HISS run on Al7Ti8Ge in Immm, near configuration (remark: doubtful: it includes the strain energy of another functional's geometry) finished: interaction energy of the pair (negative for attraction) = 0.080 eV
DFT (r2SCAN) run on HgPbSSe in P3m1, Ga substituting for Pb, substitution level 1/9 finished: lattice constant a = 4.318 Å, lattice constant c = 7.073 Å, mean distance from the doped site to its 3 nearest neighbours = 2.225 Å, change in volume per atom = -0.148 %
SCAN+rVV10 run on GeSSe in P2_1/c finished: mean electron mass = 0.72 m_e
DFT (r2SCAN) run on Rh3Se8 in R-3 finished: density of states within about 0.4 eV of the Fermi level = 0.318 states/eV per atom